## a-InGaZnO4, O atom (bonded to 1 In, 1 Ga and 1 Zn; 3.09 Å from the defect) at an O vacancy holding one H (charge +1; as H on metal; the missing O was bonded to 2 In and 2 Zn; nearest metals Zn at 1.9 Å, In at 2.0 Å, In at 2.4 Å, Zn at 2.5 Å and Zn at 3.8 Å)
r2SCAN meta-GGA results
remark: such values missed their lab check; a learned potential made the glass
C_Q (e²qQ/h) of ¹⁷O: 5.23 MHz
EFG tensor asymmetry: 0.77